First-principles data

formula, system, functional, isotropic ¹³C hyperfine coupling a [MHz], axial ¹³C hyperfine coupling b (A∥ = a + 2b) [MHz], net spin on the atom (in its Voronoi cell) [electrons], net s spin on the atom (in its PAW sphere) [electrons], net p spin on the atom (in its PAW sphere) [electrons]
4H-silicon carbide, "complex formed by a substitutional germanium impurity at the silicon site and a carbon vacancy defect (Ge_Si–Vac_C), 4H polytype, charge -1, spin 1/2, on the hexagonal site of C and the hexagonal site of Si, about C1 symmetry, nucleus: C with 4 Si at 1.87 to 1.91 Å, 4.74 Å from the atom with the most spin", HSE06, 23.3, 3.95, 0.038, 0.004, 0.021